First-principles data

Formula & Space group & Case & Theory & Remark & Result \\
\hline
amorphous In2O3 & - & O atom (bonded to 3 In at 2.09 to 2.15 Å), defect-free, quenched sample 3 & r2SCAN & such values missed their lab check; a learned potential made the glass & NQCC C_Q for ¹⁷O 4.89 MHz; EFG tensor asymmetry 0.60 \\
GaF3(01-12) with one added GaF3 unit & - & reaction Ga(acac)* + F* + Sn(acac)2(g) → Ga(acac)2* + SnF(acac)(g) at the added Ga atom (originally bonded to 6 F), 2.01 nm² cell & ωB97M-V//r2SCAN+rVV10 & not checked against measurements; a state may be metastable & ΔE of ligand uptake -1.02 eV \\
clean (0001) surface of cobalt & - & C atom (in C3H7ClSi; bonded to 2 H and 2 C) of reacted Si(nPr)Cl3 (split into C3H7ClSi (on Co) and 2 × Cl (on Co)), θ = 1.19 nm⁻² & r2SCAN on r2SCAN+rVV10 geometries & other products may be lower & ground-state QTAIM charge of C 0.08 e \\
gas-phase ion-pair formation e⁻ + NEtMe → C2H5⁻ + NMe⁺ (rearranged) + e⁻ & - & parent molecule: ethylmethylaminyl radical & CCSD(T)//ωB97X-D3(BJ) & not checked against measurements & thermochemical threshold at 0 K 10.90 eV \\
one H sitting in an O vacancy of amorphous Ga-Zn oxide having Ga:Zn = 1:2 & - & mean across sites & HISS & a learned potential made the glass; not checked against measurements; leaves out levels buried in the valence band, so may be too shallow; some of its traps are shallow in r2SCAN, and may ionise in a larger cell & ε_def − E_CBM (occupied Kohn-Sham level), q = -1 -1.78 eV \\
amorphous mixed oxide of indium, gallium and zinc in the atomic proportions 3:1:2 & - & Zn atom (bonded to 4 O; 2.68 Å from the defect) at an O vacancy (charge +2; the missing O was bonded to 1 In, 1 Ga and 2 Zn; nearest metals Zn at 2.3 Å, In at 2.7 Å, Zn at 2.7 Å, Ga at 2.9 Å and Ga at 3.3 Å) & r2SCAN & not checked against measurements; a learned potential made the glass; without the cell's charged background, about 0.2 eV higher per unit of positive charge; with the core hole its sign may differ & initial-state Zn 1s binding energy relative to the average for zinc in the defect-free film 0.22 eV; initial-state Zn 1s core-level shift (CLS) from the same atom's binding energy in the pristine structure 0.06 eV \\
tungstenite (tungsten disulfide) & P6_3/mmc & zirconium atom occupying a tungsten lattice site, optimal growth conditions for doping, Zr at -2.75 eV and W at -0.09 eV on a chemical-potential scale where the pure elements are 0 & r2SCAN+rVV10 with HSE06 band edges & not checked against measurements & formation energy at the VBM for charge state 0 1.61 eV; formation energy at the VBM for charge state -1 1.96 eV; formation energy at the VBM for charge state -2 2.76 eV; ΔH_f (E_F = E_VBM + E_g/2) 1.17 eV \\
gas-phase reaction AsH2(NHMe) → AsH2 + NHMe & - & - & a collision-limit estimate on ωB97M-V//PBE0-D3(BJ) & not checked against measurements & upper-limit estimate of log10(k_∞ / s⁻¹) at T = 200 °C -8.5; upper-limit estimate of log10(k_∞ / s⁻¹) at T = 300 °C -3.8; upper-limit estimate of log10(k_∞ / s⁻¹) at T = 400 °C -0.5 \\
O diffusion in fcc Al along the Σ3 (111) symmetric tilt grain boundary with tilt axis [1-10] & - & - & r2SCAN & this method missed its lab check & segregation energy from the energetically most favorable site in bulk aluminum (negative if exothermic) 0.00 eV \\
Ni(iPr-dad)2 adsorbed on Ni(111) & - & iPr-dad: 1,4-diisopropyl-1,4-diazabutadiene & optB88-vdW//rev-vdW-DF2 & the same calculation in rev-vdW-DF2 missed its lab check on binding energies & harmonic Gibbs free energy of adsorption at 10 Pa and 200 °C -0.71 eV; harmonic Gibbs free energy of adsorption at 10 Pa and 300 °C -0.37 eV; harmonic Gibbs free energy of adsorption at 10 Pa and 400 °C -0.04 eV \\
product complex of the gas-phase reaction Hf(CH3)2Cp2 + Si(O)(OSiH3)3 → Hf(CH2)(CH3)Cp2 + Si(OH)(OSiH3)3 & - & doublet; second reactant: a molecular model of a non-bridging oxygen, which is an Si-O radical; surface modeled: silica & PBE0-D3(BJ)//ωB97X-D3(BJ) & not checked against measurements & relative enthalpy at 298 K (vs. separated reactants) -142.0 kJ/mol \\
bare copper(111) & - & RuO4 adsorbed on a full inhibitor layer of hexafluoroacetylacetone (enol) (bound by Hhfac → C5HO2F6* + ½ H2; 2.7 per nm²), less one molecule per cell,, in-plane cell area 1.48 nm², pressure of the gas 10 Pa & transition-state theory on r2SCAN+rVV10 & not checked against measurements; with estimated vibrations & lg θ_eq for molecular adsorption at 250 °C, with no reactions considered 0.0 \\